Simulation summary

mBJ run on orthorhombic perovskite KNbO3 (remark: doubtful: a reported test of magnetic order or of stability may not show what is said of it) finished: electron band mass = 0.66 m_0
r²SCAN+D3(BJ)-ATM run on CIn4Cl6O (R3m), at 1 GPa (remark: doubtful) finished: electron band mass = 0.54 m_0